First-principles data

PBEsol run on La2MnTiO6 (P4/mmm, no. 123) finished: E_form = -3.0 eV/atom
PET-OMat-S (machine-learned potential) run on Ga5In3N8 (P3m1, no. 156) finished: VRH shear modulus G = 79.77 GPa, isotropic Young's modulus in the Voigt–Reuss–Hill (VRH) scheme = 201.6 GPa, single-crystal elastic constant C11 = 252.0 GPa, single-crystal elastic constant C12 = 88.50 GPa, single-crystal elastic constant C13 = 75.74 GPa, single-crystal elastic constant C33 = 299.0 GPa
LDA run on Zn4TeSe3 (P-43m), at 2 GPa finished: calculated band-gap energy = 0.8 eV
PBE run on NaHgP (P4/nmm, no. 129) (remark: without LO-TO splitting) finished: highest Γ-point phonon frequency = 269 1/cm
PET-MAD-S 1.6 (machine-learned potential) run on Nb2CN (C2/m, no. 12), [100] axis strained uniaxially by +4.5% finished: energy difference ΔE with respect to the unstrained lattice = 24.18 meV/atom, σ_uniaxial (tensile > 0) = 14.68 GPa
LDA run on Ge7Si5 (Cm), +3% shear strain between [001] and [010] (remark: doubtful: the gap is so narrow that the bands may be crossed or inverted) finished: calculated minimum direct energy gap = 0.060 eV
PBE run on Ga4As3F3 (C2) (remark: doubtful: the gap is so narrow that the bands may be crossed or inverted) finished: calculated band-gap energy = 0.0 eV
r2SCAN run on Cu4ICl3 (P-43m, no. 215), ε_biax = -1% in the (111) plane finished: cell length a = 5.513 Å, theoretical density = 4.832 g/cm^3, average distance from each atom to its closest neighbor = 2.355 Å, shortest I–neighbor distance in the first coordination shell = 2.559 Å, first-shell I bond distance (max.) = 2.564 Å, strain component in the direction normal to (111) = 1.081 %
GFN1-xTB (tight binding) run on TiSnPt2S8 (C2/m) (remark: doubtful: it relaxed to a cell whose proportions differ from the given one's by over 8%) finished: lowest zone-center optical phonon frequency (negative if imaginary) = -112.1 1/cm
PBE+D3(BJ) run on SbVSe4 (P-6m2, no. 187), [11-20] axis strained uniaxially by -0.5% finished: magnetization M = 0.2 μ_B/atom
vdW-DF2 run on FeNiB2 (Amm2, no. 38), applied [001]–[010] shear of +2.25% finished: magnetization M = 0.3 μ_B/atom
LDA run on AuMnC2O6 (R-3, no. 148), at 10 GPa finished: magnetization M = 0.4 μ_B/atom
PET-OMat-S (machine-learned potential) run on wurtzite mercury sulfide finished: VRH shear modulus G = 16.01 GPa, isotropic Young's modulus in the Voigt–Reuss–Hill (VRH) scheme = 43.40 GPa, single-crystal elastic constant C11 = 72.08 GPa, single-crystal elastic constant C12 = 42.43 GPa, single-crystal elastic constant C13 = 34.64 GPa, single-crystal elastic constant C33 = 84.26 GPa
RPBE run on Hf2ZrSiO8 (I-4m2, no. 119), keeping the Hf2TiSiO8 lattice finished: calculated band-gap energy = 4.7 eV
PET-OMAD-S+D3(BJ) (machine-learned potential) run on MgZn2S3 (P3m1, no. 156), ε_biax = +1% in the (0001) plane finished: lowest zone-center optical phonon frequency (negative if imaginary) = 57.55 1/cm
GFN1-xTB (tight binding) run on WMoS2Se2 (R3m, no. 160), at 2 GPa finished: atomic volume = 18 A^3/atom
PBEsol run on FeCoPdAu (Pmmm, no. 47), applied [001]–[100] shear of +4.5% finished: average distance from each atom to its closest neighbor = 2.607 Å, shortest Co–neighbor distance in the first coordination shell = 2.607 Å, first-shell Co bond distance (max.) = 2.727 Å
SevenNet-l3i5+D3(BJ) (machine-learned potential) run on CsSrCl3 (cesium strontium chloride) (Cmcm, no. 63), ε_biax = +0.75% in the (100) plane finished: atomic volume = 34 A^3/atom
MACE-MPA-0 (machine-learned potential) run on Co2NiPtGe2Si2 (I4mm, no. 107) (remark: doubtful) finished: energy difference ΔE with respect to the Pmm2 ordered configuration = 2.317 meV/atom
LDA run on TaMnCoAl (F-43m) finished: lowest zone-center optical phonon frequency (negative if imaginary) = 205.6 1/cm
PBE run on Cd2MoC2 (Imm2, no. 44) finished: density of states N(E) averaged over approximately EF ± 0.2 eV = 0.267 states/eV per atom
SevenNet-l3i5 (machine-learned potential) run on Sr2AsNbO6 (P4/mmm, no. 123) finished: lowest zone-center optical phonon frequency (negative if imaginary) = -235.5 1/cm
PBE run on WMoTe4 (Pm, no. 6) (remark: doubtful: it includes the strain energy of another functional's geometry) finished: E_form = -0.1 eV/atom
r2SCAN run on Pb2ZrTiO6 (PZT 50/50) (P4/mmm, no. 123), at 2.5 GPa finished: calculated band-gap energy = 2.0 eV
PBEsol run on cubic perovskite barium titanate, at 4 GPa finished: longitudinal sound velocity vl (polycrystalline) = 7.587 km/s, polycrystalline transverse sound velocity = 4.434 km/s, Debye temperature from elastic wave velocities = 635.0 K [experiment: BaTiO3 (P4mm) at ambient pressure: longitudinal speed of sound 5.65 km/s (293 K, sample density 5.5 g/cm3), transverse speed of sound 3.03 km/s (293 K, sample density 5.5 g/cm3)]
r2SCAN run on Li4Ti3Cr2O12 (P-1, no. 2) finished: magnetization M = 0.2 μ_B/atom
PET-OMat-S (machine-learned potential) run on MgNiO2 (C2/m, no. 12), ε_biax = +1.5% in the (001) plane finished: atomic volume = 10 A^3/atom
PBE run on LiMnC2O6 (R32) finished: magnetization M = 0.4 μ_B/atom
r2SCAN run on WIr3O8 (P2/m) finished: theoretical density = 11.21 g/cm^3, average distance from each atom to its closest neighbor = 1.966 Å, cell length a = 4.583 Å, lattice parameter b = 3.115 Å, cell angle beta (conventional cell) = 90.80 °, mean Ir-site bond distance (CN = 6) = 2.005 Å
PBEsol run on chalcopyrite magnesium silicon nitride finished: cell length a = 4.609 Å, unit-cell edge length c = 7.993 Å, theoretical density = 3.146 g/cm^3, average distance from each atom to its closest neighbor = 1.840 Å [experiment: MgSiN2 (Pna21): density 3140 kg/m³ (ceramic, 300 K)]
PET-OMat-S (machine-learned potential) run on TaAl (P4/mmm, no. 123), [001] axis strained uniaxially by -1% finished: lowest zone-center optical phonon frequency (negative if imaginary) = 221.1 1/cm
PET-OMat-S (machine-learned potential) run on Pd2Si (I4/mmm) (remark: doubtful) finished: E_form = -0.6 eV/atom [experiment: Pd2Si (P-62m): formation enthalpy -240.2 kJ/mol]